Calculated properties

crystal & symmetry & theory & volume [Å³ per atom] \\
\hline
Ti$_5$SnS$_4$ & P$\bar{6}$m2 & DFT (PBE) & 16.1 \\
CsSrCl$_3$ & Cmcm & r²SCAN+rVV10 & 33.2 \\
K$_3$LaSb$_2$ & I$\bar{4}$2d & r²SCAN+rVV10 & 42.4 \\
LuBiO3 & Pnma & r²SCAN+rVV10 & 13.5 \\
Bi$_2$Sn$_2$Te$_2$S$_3$ & P$\bar{3}$m1 & r²SCAN+rVV10 & 28.4 \\
Cs$_2$NaFe$_3$O$_6$ & C2 & r2SCAN meta-GGA & 17.2 \\
Lu$_2$B$_4$O$_9$ & P$\bar{1}$ & HSE06 hybrid DFT & 8.9 \\
Cs$_2$AgCuO$_2$ & Fmmm & r2SCAN meta-GGA & 25.8 \\
BaCaSn & P6$_3$/mmc & optB86b-vdW & 35.6 \\
ordered Cd$_{0.75}$Zn$_{0.25}$S & P$\bar{4}$3m & r2SCAN meta-GGA & 23.8 \\
LiHo$_4$CoO$_8$ & C2/m & r²SCAN+U & 11.1 \\
AcCuSe$_2$ & P2$_1$/c & r2SCAN meta-GGA & 25.1 \\
YPd$_2$Al & P6$_3$/mmc & r2SCAN meta-GGA & 18.7 \\
RhPd2H5 & I-4m2 & r2SCAN meta-GGA & 7.6 \\
K$_2$MnV$_2$O$_7$ & R$\bar{3}$m & r²SCAN+U & 17.6 \\
Nb$_3$SeBr$_7$ & P3m1 & r²SCAN+rVV10 & 25.8 \\